## C27 Si26 Ti1 [F4̄3m, no. 216], (110) surface plane
r2SCAN results
remark: may be polar
surface energy γ: 3.04 J m-2

## perovskite PrVO₃
HSE06 results
E_f: -3.19 eV atom⁻¹